Computed values

Crystal & Space group & Functional & Formation energy per atom [eV/atom] \\
\hline
monoclinic NbCrSe$_5$ & P2$_1$/m & r2SCAN+rVV10 & -0.77 \\
monoclinic V$_5$Te$_8$ & C2/m & r2SCAN+rVV10 & -0.56 \\
murdochite-type MnNi$_6$O$_8$ & Fm-3m & r2SCAN+U & -1.37 \\
tetragonal SnIrCa & P4/nmm & r2SCAN+rVV10 & -0.61 \\